Calculated properties

1. tetragonal CrHfF₆ [I4/mmm, No. 139], ↑↓↑↓ spin stacking of (110) planes: hybrid DFT (HSE06) computed VBM–CBM gap 3.9 eV
2. TlSe-type InGaTe2 [I4/mcm], +3% uniaxial strain along [100], other dimensions held: evGW0@r2SCAN (remark: doubtful) computed VBM–CBM gap 0.6 eV
3. monoclinic YCuS₂ [C2/m, No. 12], in the YCuSe₂ lattice: DFT (LDA) computed VBM–CBM gap 1.6 eV
4. rhombohedral Ag₂ZrWO₆ [R3, No. 146]: DFT (LDA) computed VBM–CBM gap 1.9 eV
5. monoclinic MnCo₄Pd [P2/m, No. 10]: PBEsol+DMFT computed VBM–CBM gap 0.0 eV
6. rock-salt niobium carbide [Fm3̄m, No. 225], [110]–[001] shear strain: +3.38%: hybrid DFT (HSE06) computed VBM–CBM gap 0.0 eV; vs experiment: unstrained NbC (NaCl type, Fm-3m): band gap = 0 eV (a metal, no gap)
7. SrRhF6 [R-3m]: BEEF-vdW computed VBM–CBM gap 0.0 eV
8. trigonal Lu₃C₂ [P3̄m1, No. 164]: hybrid DFT (HSE06) computed VBM–CBM gap 0.0 eV